Calculated properties

1. NO adsorbed on a bare TiSi2 (C54) (001) slab, coverage 0.64 per nm², intact: r²SCAN+rVV10 (remark: the thin slab distorts; the surface is metastable, as it has a lower form; at best metastable, as a reacted form is lower in r2SCAN+rVV10) deformation energy of the surface 0.27 eV, deformation energy of the adsorbate 1.85 eV, interaction energy of the deformed adsorbate and surface -5.90 eV, nonlocal dispersion term of the adsorption energy -0.15 eV, zero-point energy change on adsorption 0.06 eV, highest harmonic wavenumber of the adsorbate 907 cm-1
2. gaseous Co(tmeda)⁺, cation of: (tetramethylethylenediamine)cobalt: ωB97M-V//ωB97X-D3(BJ) ground-state spin multiplicity 3